Formula	Case	Theory	Remark	Result
ferroelectric orthorhombic hafnia	N_O, at the O site with 3 Hf neighbors (average distance 2.10 Å), spin moment 1 μB in the +4 charge state and 0 μB in the +3 charge state	DFT-HSE06	it has rearranged away from the named sites; one charge is never the lowest (negative U); such barriers missed their lab check, and real ones can be far lower	hole capture barrier Eb (classical, CCD, initial charge state q = +3) 0.04 eV; Eb (Marcus), hole capture, q = +3 0.04 eV
ZnF2 adsorbed on Pt(111)	-	RPBE//rev-vdW-DF2	the same calculation in rev-vdW-DF2 missed its lab check	adsorbate binding energy (negative = attractive) -0.42 eV; formation energy relative to Zn(s), HF(g) and H2(g) -0.26 eV
ZnSe (zinc selenide)	Pd_i	r2SCAN with HSE06 band edges	a lower state may be missing; such peaks were too low in GaN	luminescence peak if a centre of charge +1 captures an electron radiatively 1.17 eV
missing O atom near the interface of noncrystalline SiO2 with the β-Ga2O3(-201) surface	0.9 Å into the β-Ga2O3 layer from interface 2, site with 3 gallium neighbours	DFT-HSE06	one site in one model; a metastable level; this method missed its lab check	(+1/0) CTL referenced to the VBM of β-Ga2O3 1.92 eV; transition level below conduction band of β-Ga2O3 (+1/0) 2.28 eV; defect level (+1/0) above EV of a-SiO2 2.28 eV; energy from the +1/0 transition level up to the amorphous SiO2 CBM 5.19 eV